Computed values

Q: What does r²SCAN give for the (110) γ-TeO2 surface?
A: The surface energy is 0.3 J/m².

Task: estimate the r2SCAN+rVV10 result for LiGaGeSi4As2 (space group R3m, No. 160).
Answer: calculated band gap 0.2 eV